First-principles data

formula, case, method, remark, result
InGaZnO₄ quenched into the amorphous state at 270 K ps⁻¹, "O atom (bonded to 2 Ga and 1 Zn; 3.02 Å from the defect) at an O vacancy holding one H (charge +1; as H on metal; the missing O was bonded to 2 In and 2 Ga; nearest metals Ga at 1.8 Å, In at 2.1 Å, Ga at 2.3 Å, In at 2.5 Å and In at 3.6 Å)", r²SCAN, such values missed their lab check; a learned potential made the glass, nuclear quadrupole coupling constant C_Q of ¹⁷O 5.04 MHz; asymmetry η_Q of the quadrupole coupling tensor 0.84
non-crystalline In–Ga–Zn oxide with [In]:[Ga]:[Zn] = 1:3:6, "O atom (bonded to 2 Ga and 2 Zn at 1.88 to 2.05 Å), quenched sample no. 4, free of defects", HSE06 on r2SCAN geometries, such values missed their lab check; a learned potential made the glass, nuclear quadrupole coupling constant C_Q of ¹⁷O 2.62 MHz
non-crystalline In–Ga–Zn oxide with [In]:[Ga]:[Zn] = 3:2:1, "O atom (bonded to 4 In at 2.23 to 2.33 Å), quenched sample no. 1, free of defects", r²SCAN, such values missed their lab check; a learned potential made the glass, nuclear quadrupole coupling constant C_Q of ¹⁷O -1.82 MHz; asymmetry η_Q of the quadrupole coupling tensor 0.67
amorphous oxide of In and Zn in the atomic ratio 1:1, "O atom (bonded to 2 In and 2 Zn; 2.75 Å from the defect) at interstitial H (charge -1; as H on metal; nearest metals In at 1.8 Å, Zn at 2.3 Å, Zn at 2.6 Å, Zn at 2.7 Å and In at 3.2 Å)", HSE06 on r2SCAN geometries, such values missed their lab check; a learned potential made the glass; usually not the lowest form at this charge, nuclear quadrupole coupling constant C_Q of ¹⁷O -1.63 MHz
non-crystalline In–Ga–Zn oxide with [In]:[Ga]:[Zn] = 1:1:2, "O atom (bonded to 2 In and 2 Zn; 3.68 Å from the defect) at interstitial H (charge +1; as a hydroxyl; nearest metals Zn at 2.5 Å, Zn at 2.6 Å, In at 2.8 Å, Zn at 2.8 Å and Zn at 2.9 Å)", r²SCAN, such values missed their lab check; a learned potential made the glass, nuclear quadrupole coupling constant C_Q of ¹⁷O -3.70 MHz; asymmetry η_Q of the quadrupole coupling tensor 0.18
non-crystalline In–Ga–Zn oxide with [In]:[Ga]:[Zn] = 1:3:2, "O atom (bonded to 1 In, 1 Ga and 1 Zn; 3.82 Å from the defect) at interstitial H (charge +1; as a hydroxyl; nearest metals Ga at 2.4 Å, Zn at 2.5 Å, Zn at 2.8 Å, Zn at 2.9 Å and Zn at 2.9 Å)", HSE06 on r2SCAN geometries, such values missed their lab check; a learned potential made the glass, nuclear quadrupole coupling constant C_Q of ¹⁷O 5.59 MHz
non-crystalline In–Ga–Zn oxide with [In]:[Ga]:[Zn] = 2:1:1, "O atom (bonded to 2 In, 1 Ga and 1 Zn at 1.99 to 2.15 Å), quenched sample no. 1, free of defects", r2SCAN with semicore states, such values missed their lab check; a learned potential made the glass, nuclear quadrupole coupling constant C_Q of ¹⁷O 0.51 MHz
non-crystalline In–Ga–Zn oxide with [In]:[Ga]:[Zn] = 2:1:3, "O atom (bonded to 2 In and 2 Zn at 1.98 to 2.21 Å) (the lower in coupling of 2 such), quenched sample no. 2, free of defects", HSE06 on r2SCAN geometries, such values missed their lab check; a learned potential made the glass, nuclear quadrupole coupling constant C_Q of ¹⁷O -2.24 MHz
amorphous oxide of In and Zn in the atomic ratio 1:3, "O atom (bonded to 1 In and 3 Zn at 1.94 to 2.19 Å), quenched sample no. 3, free of defects", HSE06 on r2SCAN geometries, "such values missed their lab check; a learned potential made the glass; the sign means little, as η is near 1", nuclear quadrupole coupling constant C_Q of ¹⁷O 1.08 MHz
non-crystalline In–Ga–Zn oxide with [In]:[Ga]:[Zn] = 3:1:2, "O atom (bonded to 1 Ga and 3 Zn; 2.96 Å from the defect) at an O vacancy holding two H (charge +2; as one H on metal and a hydroxyl; the missing O was bonded to 2 In and 1 Ga; nearest metals Ga at 1.8 Å, In at 2.2 Å, In at 2.4 Å, Ga at 3.4 Å and Zn at 3.5 Å)", HSE06 on r2SCAN geometries, such values missed their lab check; a learned potential made the glass, nuclear quadrupole coupling constant C_Q of ¹⁷O 0.79 MHz
non-crystalline In–Ga–Zn oxide with [In]:[Ga]:[Zn] = 2:1:2, "O atom (of a hydroxyl; neighbours Zn at 2.11 Å (which has 4 O), In at 2.28 Å (5 O), In at 2.48 Å (5 O); H at 0.982 Å; 0.98 Å from the defect) at interstitial H (charge +1; as a hydroxyl; nearest metals In at 2.5 Å, Zn at 2.7 Å, In at 2.8 Å, Ga at 2.9 Å and In at 3.1 Å)", r²SCAN, such values missed their lab check; a learned potential made the glass, nuclear quadrupole coupling constant C_Q of ¹⁷O -4.76 MHz; asymmetry η_Q of the quadrupole coupling tensor 0.52
Ga₂O₃ with an amorphous structure, "O atom (bonded to 3 Ga; 3.02 Å from the defect) at an O vacancy holding one H (charge -1; as H on metal; the missing O was bonded to 3 Ga; nearest metals Ga at 1.7 Å, Ga at 1.9 Å, Ga at 2.3 Å, Ga at 3.4 Å and Ga at 3.6 Å)", HSE06 on r2SCAN geometries, "such values missed their lab check; a learned potential made the glass; metals trap two of the electrons, and in HSE06 such forms are almost never as stable as charge +1", nuclear quadrupole coupling constant C_Q of ¹⁷O 6.39 MHz